Calculated properties

Zr₂TiS₄Se₂ in Cm, sheet, 2-layer
functional: HSE06+D3(BJ)
computed Eg (direct): 1.306 eV

MgPb₂Sn₂S₅(112̄0) surface in R3m, 8.0-Å-thick slab
functional: HSE
computed Eg (direct): 2.176 eV

Cs3F2Cl in P-3m1, (10-10) surface, 15.2 Å film
functional: HSE
computed Eg (direct): 5.370 eV

ZnTeMoO6 in P21212, sheet, 1 layer
functional: r²SCAN+rVV10
computed Eg (direct): 3.468 eV

KAlS₂ in C2/c
functional: MS-PBEl
computed Eg (direct): 4.304 eV

In2HfO5 in Cmcm
functional: r²SCAN
computed Eg (direct): 3.164 eV

Pt3SeS5 in Cm
functional: N12-SX
computed Eg (direct): 1.817 eV

indium(II) iodide in Pnna
functional: HSE
computed Eg (direct): 2.810 eV

Ga5PAs3Sb in R3m, (11-20) surface, 6.1 Å film
functional: r²SCAN
computed Eg (direct): 0.614 eV

CaInClBr₂ in Cmcm
functional: r²SCAN
computed Eg (direct): 3.878 eV

rubidium uranate(100) surface in I4/mmm, 10.8-Å-thick slab
functional: HSE
computed Eg (direct): 2.897 eV

black orthorhombic cesium lead triiodide
functional: HSE12
computed Eg (direct): 3.557 eV